Q: What does r2SCAN+rVV10 give for La6Ni4N6Sb3P [Amm2] (remark: doubtful: it includes the strain energy of another functional's geometry)?
A: The energy of mixing from La3Ni2N3P2 and La3Ni2N3Sb2 in the I4/mmm structure is 1.615 meV/atom.